Computed values

When CuZnAs in P63mc, No. 186 ((11-20) in-plane biaxial strain of +1.6%) is calculated with HSE12s, the energy relative to the unstrained cell is 3.315 meV/atom and the mean in-plane stress, positive in tension is 1.713 GPa.

We ran r2SCAN+D3(BJ)-ATM+SOC on orthorhombic SrZrO3 in Pnma, No. 62 (+2% biaxial strain in (001), no Poisson relaxation) and found that its energy relative to the unstrained cell is 12.39 meV/atom and its mean in-plane stress, positive in tension is 6.898 GPa.

When Mg3ZnO4 in C2/m, No. 12 ((100) in-plane biaxial strain of -0.75%) is calculated with PET-OMAD-S (machine-learned potential), the energy relative to the unstrained cell is 1.345 meV/atom and the mean in-plane stress, positive in tension is -3.044 GPa.

When tetragonal zircon BiVO4 in I41/amd (-1.6% biaxial strain in the (001) plane) is calculated with PBEsol, the energy relative to the unstrained cell is 4.531 meV/atom and the mean in-plane stress, positive in tension is -3.300 GPa.